Relaxed structures from a DFT study of aniline adsorbed on bare ZrN(100)

They can include metastable forms and reference structures, such as a clean host or a free molecule. Learned potentials proposed many of the starting structures, and made any amorphous part.

A slab (C6H7N53Zr52), relaxed in r2SCAN+rVV10 with the first 52 atoms held:
118
Lattice="11.6696 0 0 0 11.6696 0 0 0 28" pbc="T T F"
N 0 0 5
Zr 2.244 0.449 5
N 4.488 0.898 5
Zr 6.732 1.347 5
N 8.977 1.795 5
Zr 11.221 2.244 5
N 1.795 2.693 5
Zr 4.04 3.142 5
N 6.284 3.591 5
Zr 8.528 4.04 5
N 10.772 4.488 5
Zr 1.347 4.937 5
N 3.591 5.386 5
Zr 5.835 5.835 5
N 8.079 6.284 5
Zr 10.323 6.732 5
N 0.898 7.181 5
Zr 3.142 7.63 5
N 5.386 8.079 5
Zr 7.63 8.528 5
N 9.874 8.977 5
Zr 0.449 9.425 5
N 2.693 9.874 5
Zr 4.937 10.323 5
N 7.181 10.772 5
Zr 9.425 11.221 5
Zr 0 0 7.289
N 2.244 0.449 7.289
Zr 4.488 0.898 7.289
N 6.732 1.347 7.289
Zr 8.977 1.795 7.289
N 11.221 2.244 7.289
Zr 1.795 2.693 7.289
N 4.04 3.142 7.289
Zr 6.284 3.591 7.289
N 8.528 4.04 7.289
Zr 10.772 4.488 7.289
N 1.347 4.937 7.289
Zr 3.591 5.386 7.289
N 5.835 5.835 7.289
Zr 8.079 6.284 7.289
N 10.323 6.732 7.289
Zr 0.898 7.181 7.289
N 3.142 7.63 7.289
Zr 5.386 8.079 7.289
N 7.63 8.528 7.289
Zr 9.874 8.977 7.289
N 0.449 9.425 7.289
Zr 2.693 9.874 7.289
N 4.937 10.323 7.289
Zr 7.181 10.772 7.289
N 9.425 11.221 7.289
Zr 2.241 0.446 9.576
N 4.487 0.897 9.607
Zr 6.734 1.349 9.578
N 8.976 1.796 9.618
Zr 11.216 2.249 9.579
N 1.793 2.699 9.614
Zr 4.04 3.144 9.578
N 6.288 3.593 9.611
Zr 8.537 4.046 9.591
N 10.773 4.493 9.621
Zr 1.332 4.948 9.589
N 3.583 5.388 9.617
Zr 5.836 5.838 9.581
N 8.085 6.285 9.616
Zr 10.327 6.741 9.569
N 0.898 7.178 9.622
Zr 3.132 7.63 9.584
N 5.387 8.079 9.619
Zr 7.641 8.529 9.591
N 9.876 8.974 9.601
Zr 0.441 9.411 9.597
N 2.687 9.872 9.621
Zr 4.937 10.32 9.579
N 7.18 10.773 9.609
Zr 9.428 11.213 9.585
N 0.001 11.668 9.617
Zr 0.001 0.004 11.778
Zr 4.487 0.898 11.773
Zr 8.977 1.797 11.782
Zr 1.794 2.691 11.772
Zr 6.283 3.594 11.777
Zr 10.766 4.497 11.833
N 1.368 4.912 11.848
Zr 3.595 5.386 11.775
Zr 8.085 6.284 11.791
N 10.321 6.731 11.795
Zr 5.386 8.078 11.782
Zr 9.863 8.988 11.833
Zr 2.695 9.875 11.782
Zr 7.176 10.777 11.775
N 2.246 0.449 11.909
N 6.729 1.349 11.91
N 11.222 2.244 11.917
N 4.038 3.142 11.912
N 8.518 4.035 11.911
N 5.832 5.835 11.922
Zr 0.871 7.176 11.856
N 3.141 7.63 11.921
N 7.62 8.53 11.92
N 0.451 9.449 11.91
N 4.934 10.326 11.913
N 9.42 11.23 11.922
N 9.77 8.812 14.321
C 11.558 5.02 14.632
C 0.696 6.183 14.587
C 0.09 7.445 14.555
C 10.36 7.547 14.572
H 0.688 8.352 14.561
H 8.793 8.857 14.59
H 0.351 4.042 14.71
C 10.176 5.138 14.694
H 1.774 6.102 14.664
C 9.562 6.409 14.672
H 10.282 9.582 14.737
H 9.557 4.253 14.794
H 8.482 6.505 14.763

A slab (C6H7N53Zr52), relaxed in r2SCAN+rVV10 with the first 52 atoms held:
118
Lattice="11.6696 0 0 0 11.6696 0 0 0 28" pbc="T T F"
N 0 0 5
Zr 2.244 0.449 5
N 4.488 0.898 5
Zr 6.732 1.347 5
N 8.977 1.795 5
Zr 11.221 2.244 5
N 1.795 2.693 5
Zr 4.04 3.142 5
N 6.284 3.591 5
Zr 8.528 4.04 5
N 10.772 4.488 5
Zr 1.347 4.937 5
N 3.591 5.386 5
Zr 5.835 5.835 5
N 8.079 6.284 5
Zr 10.323 6.732 5
N 0.898 7.181 5
Zr 3.142 7.63 5
N 5.386 8.079 5
Zr 7.63 8.528 5
N 9.874 8.977 5
Zr 0.449 9.425 5
N 2.693 9.874 5
Zr 4.937 10.323 5
N 7.181 10.772 5
Zr 9.425 11.221 5
Zr 0 0 7.289
N 2.244 0.449 7.289
Zr 4.488 0.898 7.289
N 6.732 1.347 7.289
Zr 8.977 1.795 7.289
N 11.221 2.244 7.289
Zr 1.795 2.693 7.289
N 4.04 3.142 7.289
Zr 6.284 3.591 7.289
N 8.528 4.04 7.289
Zr 10.772 4.488 7.289
N 1.347 4.937 7.289
Zr 3.591 5.386 7.289
N 5.835 5.835 7.289
Zr 8.079 6.284 7.289
N 10.323 6.732 7.289
Zr 0.898 7.181 7.289
N 3.142 7.63 7.289
Zr 5.386 8.079 7.289
N 7.63 8.528 7.289
Zr 9.874 8.977 7.289
N 0.449 9.425 7.289
Zr 2.693 9.874 7.289
N 4.937 10.323 7.289
Zr 7.181 10.772 7.289
N 9.425 11.221 7.289
N 0.001 0.001 9.607
Zr 2.247 0.451 9.576
N 4.487 0.9 9.617
Zr 6.729 1.355 9.585
N 8.977 1.794 9.609
Zr 11.22 2.247 9.579
N 1.8 2.695 9.621
Zr 4.046 3.157 9.597
N 6.281 3.594 9.602
Zr 8.517 4.038 9.591
N 10.771 4.488 9.619
Zr 1.356 4.937 9.584
N 3.59 5.389 9.621
Zr 5.829 5.826 9.57
N 8.073 6.282 9.616
Zr 10.322 6.73 9.581
N 0.905 7.179 9.617
Zr 3.155 7.618 9.587
N 5.385 8.074 9.623
Zr 7.622 8.523 9.589
N 9.869 8.975 9.61
Zr 0.448 9.423 9.578
N 2.696 9.868 9.614
Zr 4.941 10.318 9.579
N 7.181 10.772 9.618
Zr 9.424 11.218 9.579
Zr 0.001 -0.001 11.773
Zr 4.486 0.894 11.778
Zr 8.981 1.791 11.775
Zr 1.792 2.691 11.782
Zr 6.294 3.581 11.834
Zr 10.771 4.489 11.782
N 5.836 5.837 11.798
Zr 8.074 6.285 11.788
Zr 0.892 7.181 11.775
N 3.123 7.656 11.844
Zr 5.389 8.071 11.831
Zr 9.875 8.974 11.777
Zr 2.694 9.876 11.772
Zr 7.18 10.77 11.782
N 2.242 0.449 11.909
N 6.737 1.338 11.923
N 11.223 2.241 11.914
N 4.036 3.117 11.908
N 8.536 4.039 11.92
N 1.345 4.936 11.918
Zr 3.612 5.392 11.861
N 10.325 6.732 11.921
N 7.638 8.53 11.914
N 0.449 9.425 11.913
N 4.935 10.323 11.917
N 9.428 11.219 11.91
N 6.372 3.784 14.321
H 3.772 4.158 14.538
C 4.339 5.085 14.546
H 7.348 3.77 14.596
C 5.74 5.029 14.576
C 3.688 6.326 14.588
H 5.885 2.997 14.737
C 6.498 6.19 14.693
H 2.609 6.37 14.666
C 5.843 7.44 14.722
C 4.459 7.512 14.652
H 3.964 8.474 14.727
H 7.581 6.129 14.785
H 6.43 8.345 14.835

A slab (C6H7N53Zr52), relaxed in r2SCAN+rVV10 with the first 52 atoms held:
118
Lattice="11.6696 0 0 0 11.6696 0 0 0 28" pbc="T T F"
N 0 0 5
Zr 2.244 0.449 5
N 4.488 0.898 5
Zr 6.732 1.347 5
N 8.977 1.795 5
Zr 11.221 2.244 5
N 1.795 2.693 5
Zr 4.04 3.142 5
N 6.284 3.591 5
Zr 8.528 4.04 5
N 10.772 4.488 5
Zr 1.347 4.937 5
N 3.591 5.386 5
Zr 5.835 5.835 5
N 8.079 6.284 5
Zr 10.323 6.732 5
N 0.898 7.181 5
Zr 3.142 7.63 5
N 5.386 8.079 5
Zr 7.63 8.528 5
N 9.874 8.977 5
Zr 0.449 9.425 5
N 2.693 9.874 5
Zr 4.937 10.323 5
N 7.181 10.772 5
Zr 9.425 11.221 5
Zr 0 0 7.289
N 2.244 0.449 7.289
Zr 4.488 0.898 7.289
N 6.732 1.347 7.289
Zr 8.977 1.795 7.289
N 11.221 2.244 7.289
Zr 1.795 2.693 7.289
N 4.04 3.142 7.289
Zr 6.284 3.591 7.289
N 8.528 4.04 7.289
Zr 10.772 4.488 7.289
N 1.347 4.937 7.289
Zr 3.591 5.386 7.289
N 5.835 5.835 7.289
Zr 8.079 6.284 7.289
N 10.323 6.732 7.289
Zr 0.898 7.181 7.289
N 3.142 7.63 7.289
Zr 5.386 8.079 7.289
N 7.63 8.528 7.289
Zr 9.874 8.977 7.289
N 0.449 9.425 7.289
Zr 2.693 9.874 7.289
N 4.937 10.323 7.289
Zr 7.181 10.772 7.289
N 9.425 11.221 7.289
N 0.001 -0.001 9.616
Zr 2.24 0.446 9.577
N 4.486 0.897 9.607
Zr 6.733 1.349 9.578
N 8.976 1.796 9.619
Zr 11.216 2.25 9.58
N 1.793 2.699 9.615
Zr 4.04 3.145 9.577
N 6.288 3.593 9.611
Zr 8.537 4.046 9.591
N 10.773 4.492 9.619
Zr 1.331 4.947 9.59
N 3.583 5.388 9.617
Zr 5.836 5.838 9.582
N 8.083 6.285 9.616
Zr 10.325 6.741 9.567
N 0.897 7.178 9.622
Zr 3.133 7.629 9.584
N 5.387 8.079 9.618
Zr 7.64 8.528 9.592
N 9.875 8.974 9.6
Zr 0.44 9.412 9.597
N 2.687 9.872 9.62
Zr 4.936 10.319 9.579
N 7.18 10.773 9.609
Zr 9.428 11.213 9.584
Zr 0.001 0.004 11.778
Zr 4.486 0.898 11.774
Zr 8.977 1.797 11.782
Zr 1.793 2.692 11.773
Zr 6.282 3.594 11.777
Zr 10.763 4.499 11.834
Zr 3.594 5.387 11.775
Zr 8.085 6.285 11.793
N 10.32 6.731 11.793
Zr 0.869 7.176 11.846
Zr 5.384 8.078 11.782
Zr 9.864 8.988 11.832
Zr 2.694 9.874 11.782
Zr 7.175 10.777 11.775
N 2.245 0.449 11.909
N 6.728 1.349 11.909
N 11.22 2.243 11.916
N 4.037 3.142 11.912
N 8.515 4.033 11.907
N 1.368 4.914 11.855
N 5.831 5.835 11.922
N 3.139 7.629 11.923
N 7.62 8.531 11.921
N 0.45 9.446 11.914
N 4.932 10.326 11.913
N 9.42 11.231 11.92
N 9.777 8.844 14.324
C 11.38 4.969 14.62
C 0.57 6.094 14.598
C 0.029 7.383 14.573
C 10.305 7.553 14.571
H 0.673 8.258 14.594
H 8.806 8.94 14.6
H 0.126 3.97 14.703
H 9.34 4.301 14.749
C 10.002 5.155 14.668
H 1.642 5.959 14.669
C 9.453 6.453 14.652
H 8.377 6.602 14.732
H 10.332 9.591 14.727

A slab (C6H7N53Zr52), relaxed in r2SCAN+rVV10 with the first 52 atoms held:
118
Lattice="11.6696 0 0 0 11.6696 0 0 0 28" pbc="T T F"
N 0 0 5
Zr 2.244 0.449 5
N 4.488 0.898 5
Zr 6.732 1.347 5
N 8.977 1.795 5
Zr 11.221 2.244 5
N 1.795 2.693 5
Zr 4.04 3.142 5
N 6.284 3.591 5
Zr 8.528 4.04 5
N 10.772 4.488 5
Zr 1.347 4.937 5
N 3.591 5.386 5
Zr 5.835 5.835 5
N 8.079 6.284 5
Zr 10.323 6.732 5
N 0.898 7.181 5
Zr 3.142 7.63 5
N 5.386 8.079 5
Zr 7.63 8.528 5
N 9.874 8.977 5
Zr 0.449 9.425 5
N 2.693 9.874 5
Zr 4.937 10.323 5
N 7.181 10.772 5
Zr 9.425 11.221 5
Zr 0 0 7.289
N 2.244 0.449 7.289
Zr 4.488 0.898 7.289
N 6.732 1.347 7.289
Zr 8.977 1.795 7.289
N 11.221 2.244 7.289
Zr 1.795 2.693 7.289
N 4.04 3.142 7.289
Zr 6.284 3.591 7.289
N 8.528 4.04 7.289
Zr 10.772 4.488 7.289
N 1.347 4.937 7.289
Zr 3.591 5.386 7.289
N 5.835 5.835 7.289
Zr 8.079 6.284 7.289
N 10.323 6.732 7.289
Zr 0.898 7.181 7.289
N 3.142 7.63 7.289
Zr 5.386 8.079 7.289
N 7.63 8.528 7.289
Zr 9.874 8.977 7.289
N 0.449 9.425 7.289
Zr 2.693 9.874 7.289
N 4.937 10.323 7.289
Zr 7.181 10.772 7.289
N 9.425 11.221 7.289
N 11.668 0.008 9.613
Zr 2.245 0.453 9.584
N 4.5 0.904 9.615
Zr 6.75 1.363 9.588
N 8.978 1.802 9.628
Zr 11.2 2.251 9.585
N 1.789 2.694 9.614
Zr 4.048 3.147 9.585
N 6.292 3.594 9.644
Zr 8.526 4.04 9.556
N 10.762 4.488 9.645
Zr 1.337 4.933 9.586
N 3.598 5.387 9.614
Zr 5.856 5.829 9.581
N 8.076 6.272 9.636
Zr 10.307 6.718 9.586
N 0.886 7.177 9.614
Zr 3.141 7.628 9.584
N 5.388 8.072 9.613
Zr 7.635 8.514 9.582
N 9.873 8.975 9.616
Zr 0.446 9.425 9.583
N 2.693 9.876 9.605
Zr 4.94 10.326 9.584
N 7.184 10.776 9.616
Zr 9.421 11.235 9.58
N 8.53 4.027 11.7
Zr 4.487 0.9 11.776
Zr 1.8 2.697 11.774
Zr 3.582 5.386 11.772
Zr 0.901 7.182 11.775
Zr 5.38 8.085 11.774
Zr 9.876 8.98 11.775
Zr 2.694 9.876 11.773
Zr 7.181 10.769 11.774
Zr 0.006 11.668 11.775
N 2.244 0.451 11.919
N 6.732 1.345 11.883
N 11.235 2.231 11.872
N 4.052 3.149 11.929
Zr 6.299 3.606 11.899
Zr 10.752 4.482 11.883
N 1.335 4.936 11.93
N 5.816 5.851 11.86
N 10.323 6.747 11.883
N 3.143 7.632 11.918
N 7.63 8.523 11.921
N 0.45 9.426 11.917
N 4.937 10.327 11.921
N 9.427 11.228 11.91
Zr 8.979 1.801 11.958
Zr 8.082 6.285 11.959
C 8.062 5.371 14.18
C 8.887 2.51 14.275
C 7.079 4.235 14.341
C 9.849 3.647 14.389
C 9.444 4.954 14.405
C 7.513 2.936 14.549
H 10.175 5.723 14.644
H 6.815 1.044 14.729
H 10.876 3.409 14.661
H 6.088 4.486 14.723
H 7.796 6.24 14.797
H 9.172 1.665 14.909
N 6.668 1.98 15.086
H 5.689 2.23 15.104

A slab (C6H7N53Zr52), relaxed in rev-vdW-DF2 with the first 52 atoms held:
118
Lattice="11.6754 0 0 0 11.6754 0 0 0 28.014" pbc="T T F"
N 0 0 5.003
Zr 2.245 0.449 5.003
N 4.49 0.898 5.003
Zr 6.735 1.348 5.003
N 8.982 1.796 5.003
Zr 11.227 2.245 5.003
N 1.796 2.694 5.003
Zr 4.042 3.144 5.003
N 6.287 3.593 5.003
Zr 8.532 4.042 5.003
N 10.777 4.49 5.003
Zr 1.348 4.939 5.003
N 3.593 5.389 5.003
Zr 5.838 5.838 5.003
N 8.083 6.287 5.003
Zr 10.328 6.735 5.003
N 0.898 7.185 5.003
Zr 3.144 7.634 5.003
N 5.389 8.083 5.003
Zr 7.634 8.532 5.003
N 9.879 8.982 5.003
Zr 0.449 9.43 5.003
N 2.694 9.879 5.003
Zr 4.939 10.328 5.003
N 7.185 10.777 5.003
Zr 9.43 11.227 5.003
Zr 0 0 7.293
N 2.245 0.449 7.293
Zr 4.49 0.898 7.293
N 6.735 1.348 7.293
Zr 8.982 1.796 7.293
N 11.227 2.245 7.293
Zr 1.796 2.694 7.293
N 4.042 3.144 7.293
Zr 6.287 3.593 7.293
N 8.532 4.042 7.293
Zr 10.777 4.49 7.293
N 1.348 4.939 7.293
Zr 3.593 5.389 7.293
N 5.838 5.838 7.293
Zr 8.083 6.287 7.293
N 10.328 6.735 7.293
Zr 0.898 7.185 7.293
N 3.144 7.634 7.293
Zr 5.389 8.083 7.293
N 7.634 8.532 7.293
Zr 9.879 8.982 7.293
N 0.449 9.43 7.293
Zr 2.694 9.879 7.293
N 4.939 10.328 7.293
Zr 7.185 10.777 7.293
N 9.43 11.227 7.293
N 0.001 -0.001 9.621
Zr 2.243 0.446 9.58
N 4.49 0.897 9.613
Zr 6.737 1.35 9.581
N 8.981 1.796 9.623
Zr 11.223 2.251 9.584
N 1.794 2.698 9.618
Zr 4.042 3.146 9.58
N 6.291 3.594 9.616
Zr 8.541 4.046 9.592
N 10.779 4.494 9.619
Zr 1.335 4.948 9.591
N 3.587 5.39 9.62
Zr 5.84 5.84 9.583
N 8.087 6.288 9.617
Zr 10.332 6.744 9.574
N 0.898 7.183 9.619
Zr 3.136 7.633 9.587
N 5.39 8.083 9.623
Zr 7.644 8.533 9.593
N 9.88 8.979 9.601
Zr 0.441 9.418 9.598
N 2.69 9.877 9.624
Zr 4.94 10.325 9.582
N 7.185 10.778 9.615
Zr 9.433 11.218 9.587
Zr 0.002 0.005 11.786
Zr 4.489 0.898 11.78
Zr 8.983 1.797 11.788
Zr 1.796 2.693 11.779
Zr 6.286 3.594 11.784
Zr 10.773 4.499 11.829
Zr 3.597 5.389 11.781
Zr 8.089 6.287 11.791
N 10.327 6.734 11.813
Zr 0.877 7.178 11.837
Zr 5.388 8.082 11.789
Zr 9.872 8.99 11.833
Zr 2.696 9.879 11.788
Zr 7.18 10.782 11.782
N 2.248 0.45 11.911
N 6.733 1.348 11.911
N 11.227 2.243 11.92
N 4.042 3.143 11.914
N 8.523 4.037 11.913
N 1.366 4.921 11.864
N 5.836 5.837 11.922
N 3.143 7.633 11.925
N 7.627 8.534 11.924
N 0.452 9.447 11.917
N 4.937 10.331 11.915
N 9.426 11.235 11.923
N 9.841 8.847 14.336
C 0.634 6.086 14.643
C 0.096 7.379 14.602
C 10.373 7.555 14.599
H 0.749 8.257 14.612
H 8.87 8.957 14.64
C 11.449 4.96 14.673
C 10.066 5.151 14.723
H 1.715 5.949 14.707
C 9.52 6.451 14.697
H 10.413 9.609 14.712
H 0.191 3.954 14.756
H 9.396 4.292 14.809
H 8.436 6.602 14.769

A slab (C6H7N53Zr52), relaxed in vdW-DF2 with the first 52 atoms held:
118
Lattice="11.9497 0 0 0 11.9497 0 0 0 28.672" pbc="T T F"
N 0 0 5.12
Zr 2.298 0.46 5.12
N 4.596 0.92 5.12
Zr 6.894 1.379 5.12
N 9.192 1.838 5.12
Zr 11.49 2.298 5.12
N 1.838 2.758 5.12
Zr 4.137 3.217 5.12
N 6.435 3.677 5.12
Zr 8.733 4.137 5.12
N 11.03 4.596 5.12
Zr 1.379 5.056 5.12
N 3.677 5.515 5.12
Zr 5.975 5.975 5.12
N 8.273 6.435 5.12
Zr 10.571 6.894 5.12
N 0.92 7.353 5.12
Zr 3.217 7.813 5.12
N 5.515 8.273 5.12
Zr 7.813 8.733 5.12
N 10.111 9.192 5.12
Zr 0.46 9.651 5.12
N 2.758 10.111 5.12
Zr 5.056 10.571 5.12
N 7.353 11.03 5.12
Zr 9.651 11.49 5.12
Zr 0 0 7.464
N 2.298 0.46 7.464
Zr 4.596 0.92 7.464
N 6.894 1.379 7.464
Zr 9.192 1.838 7.464
N 11.49 2.298 7.464
Zr 1.838 2.758 7.464
N 4.137 3.217 7.464
Zr 6.435 3.677 7.464
N 8.733 4.137 7.464
Zr 11.03 4.596 7.464
N 1.379 5.056 7.464
Zr 3.677 5.515 7.464
N 5.975 5.975 7.464
Zr 8.273 6.435 7.464
N 10.571 6.894 7.464
Zr 0.92 7.353 7.464
N 3.217 7.813 7.464
Zr 5.515 8.273 7.464
N 7.813 8.733 7.464
Zr 10.111 9.192 7.464
N 0.46 9.651 7.464
Zr 2.758 10.111 7.464
N 5.056 10.571 7.464
Zr 7.353 11.03 7.464
N 9.651 11.49 7.464
Zr 2.297 0.459 9.81
Zr 6.896 1.38 9.812
Zr 11.488 2.297 9.812
Zr 4.136 3.219 9.813
Zr 8.733 4.135 9.814
Zr 1.376 5.062 9.82
Zr 5.973 5.976 9.811
Zr 10.574 6.907 9.815
N 0.919 7.353 9.85
Zr 3.212 7.814 9.818
Zr 7.825 8.736 9.823
N 10.112 9.191 9.841
Zr 0.45 9.643 9.828
Zr 5.058 10.569 9.811
Zr 9.655 11.478 9.821
N 4.596 0.918 9.858
N 9.193 1.834 9.867
N 1.837 2.761 9.862
N 6.436 3.677 9.86
N 11.03 4.6 9.861
N 3.674 5.517 9.863
N 8.276 6.435 9.855
N 5.518 8.274 9.87
N 2.754 10.111 9.867
N 7.354 11.031 9.861
N 0.001 11.947 9.866
Zr 0.005 0.01 12.082
Zr 4.594 0.921 12.077
Zr 9.194 1.838 12.085
Zr 1.838 2.759 12.076
Zr 6.434 3.676 12.079
Zr 11.028 4.594 12.079
Zr 3.683 5.517 12.077
Zr 8.267 6.429 12.066
N 10.569 6.886 12.124
Zr 0.918 7.346 12.099
Zr 5.515 8.274 12.087
Zr 10.105 9.193 12.129
Zr 2.764 10.115 12.079
Zr 7.349 11.035 12.08
N 2.302 0.464 12.178
N 6.892 1.38 12.179
N 11.492 2.298 12.186
N 4.137 3.217 12.182
N 8.732 4.137 12.189
N 1.378 5.049 12.164
N 5.973 5.973 12.185
N 3.22 7.816 12.191
N 7.81 8.73 12.195
N 0.465 9.663 12.178
N 5.055 10.575 12.18
N 9.651 11.493 12.194
N 10.193 9.063 14.7
H 0.888 8.713 14.947
H 9.235 9.112 15.046
H 10.687 9.903 15.004
C 0.32 7.803 15.108
C 10.862 7.854 15.114
C 0.978 6.587 15.358
H 2.061 6.561 15.38
H 9.037 6.74 15.409
C 10.122 6.698 15.388
C 0.234 5.418 15.594
C 10.787 5.479 15.616
H 0.742 4.478 15.773
H 10.206 4.587 15.819
